| Formula | System | Theory | Result |
|---|---|---|---|
| gaseous SiPhCl3 | name: trichloro(phenyl)silane | ωB97M-V//ωB97X-D3(BJ) | Cl 3p contribution to the orbital occupied by the extra electron at the optimized anion geometry 34 %; Si 3p contribution to the orbital occupied by the extra electron at the optimized anion geometry 31 %; Si 3s contribution to the orbital occupied by the extra electron at the optimized anion geometry 24 %; excess-electron MO fraction outside the free atoms' occupied AO shells (optimized anion) 4 %; root-mean-square (RMS) radius of the orbital occupied by the extra electron in the geometry-optimized anion 2.1 Å |
| gaseous SO2Cl | name: chlorodioxosulfur | ωB97M-V//ωB97X-D3(BJ) | Cl 3p contribution to the orbital occupied by the extra electron at the optimized anion geometry 52 %; O 2p contribution to the orbital occupied by the extra electron at the optimized anion geometry 27 %; S 3p contribution to the orbital occupied by the extra electron at the optimized anion geometry 10 %; S 3s contribution to the orbital occupied by the extra electron at the optimized anion geometry 8 %; root-mean-square (RMS) radius of the orbital occupied by the extra electron in the geometry-optimized anion 1.9 Å |
| gaseous GeCl3(O2CH) | name: trichloro(formato)germane | ωB97M-V//ωB97X-D3(BJ) | Cl 3p contribution to the orbital occupied by the extra electron at the optimized anion geometry 48 %; Ge 4s contribution to the orbital occupied by the extra electron at the optimized anion geometry 30 %; Ge 4p contribution to the orbital occupied by the extra electron at the optimized anion geometry 14 %; root-mean-square (RMS) radius of the orbital occupied by the extra electron in the geometry-optimized anion 2.2 Å |
| gaseous Ge(CH2tBu)Cl3 | name: trichloro(neopentyl)germane | ωB97M-V//ωB97X-D3(BJ) | Cl 3p contribution to the orbital occupied by the extra electron at the optimized anion geometry 38 %; Ge 4s contribution to the orbital occupied by the extra electron at the optimized anion geometry 24 %; Ge 4p contribution to the orbital occupied by the extra electron at the optimized anion geometry 24 %; C 2p contribution to the orbital occupied by the extra electron at the optimized anion geometry 7 %; root-mean-square (RMS) radius of the orbital occupied by the extra electron in the geometry-optimized anion 2.2 Å |
| gaseous SnCl3(NEt2) | name: trichloro(diethylamido)tin | ωB97M-V//ωB97X-D3(BJ) | Cl 3p contribution to the orbital occupied by the extra electron at the optimized anion geometry 36 %; Sn 5s contribution to the orbital occupied by the extra electron at the optimized anion geometry 30 %; Sn 5p contribution to the orbital occupied by the extra electron at the optimized anion geometry 18 %; N 2p contribution to the orbital occupied by the extra electron at the optimized anion geometry 9 %; root-mean-square (RMS) radius of the orbital occupied by the extra electron in the geometry-optimized anion 2.3 Å |
| gaseous Ge(SiMe3)Cl3 | name: trichloro(trimethylsilyl)germane | ωB97M-V//ωB97X-D3(BJ) | Cl 3p contribution to the orbital occupied by the extra electron at the optimized anion geometry 36 %; Ge 4p contribution to the orbital occupied by the extra electron at the optimized anion geometry 32 %; Ge 4s contribution to the orbital occupied by the extra electron at the optimized anion geometry 19 %; Si 3p contribution to the orbital occupied by the extra electron at the optimized anion geometry 5 %; root-mean-square (RMS) radius of the orbital occupied by the extra electron in the geometry-optimized anion 2.2 Å |
| gaseous SnCl3(OPh) | name: trichloro(phenoxo)tin | ωB97M-V//ωB97X-D3(BJ) | Cl 3p contribution to the orbital occupied by the extra electron at the optimized anion geometry 43 %; Sn 5s contribution to the orbital occupied by the extra electron at the optimized anion geometry 33 %; Sn 5p contribution to the orbital occupied by the extra electron at the optimized anion geometry 14 %; root-mean-square (RMS) radius of the orbital occupied by the extra electron in the geometry-optimized anion 2.3 Å |
| gaseous COCl2 | name: carbonyl chloride | ωB97M-V//ωB97X-D3(BJ) | Cl 3p contribution to the orbital occupied by the extra electron at the optimized anion geometry 56 %; C 2s contribution to the orbital occupied by the extra electron at the optimized anion geometry 23 %; C 2p contribution to the orbital occupied by the extra electron at the optimized anion geometry 12 %; O 2p contribution to the orbital occupied by the extra electron at the optimized anion geometry 6 %; root-mean-square (RMS) radius of the orbital occupied by the extra electron in the geometry-optimized anion 2.0 Å |
| gaseous SiCl3(OCH2CF3) | name: trichloro(2,2,2-trifluoroethoxy)silane | ωB97M-V//ωB97X-D3(BJ) | Cl 3p contribution to the orbital occupied by the extra electron at the optimized anion geometry 38 %; Si 3s contribution to the orbital occupied by the extra electron at the optimized anion geometry 29 %; Si 3p contribution to the orbital occupied by the extra electron at the optimized anion geometry 24 %; excess-electron MO fraction outside the free atoms' occupied AO shells (optimized anion) 5 %; root-mean-square (RMS) radius of the orbital occupied by the extra electron in the geometry-optimized anion 2.1 Å |
| gaseous SnCl3(NHtBu) | name: (tert-butylamido)trichlorotin | ωB97M-V//ωB97X-D3(BJ) | Cl 3p contribution to the orbital occupied by the extra electron at the optimized anion geometry 41 %; Sn 5s contribution to the orbital occupied by the extra electron at the optimized anion geometry 32 %; Sn 5p contribution to the orbital occupied by the extra electron at the optimized anion geometry 18 %; root-mean-square (RMS) radius of the orbital occupied by the extra electron in the geometry-optimized anion 2.3 Å |
| gaseous SeCl4 | name: selenium tetrachloride | ωB97M-V//ωB97X-D3(BJ) | Cl 3p contribution to the orbital occupied by the extra electron at the optimized anion geometry 55 %; Se 4p contribution to the orbital occupied by the extra electron at the optimized anion geometry 38 %; Se 4s contribution to the orbital occupied by the extra electron at the optimized anion geometry 5 %; root-mean-square (RMS) radius of the orbital occupied by the extra electron in the geometry-optimized anion 2.2 Å |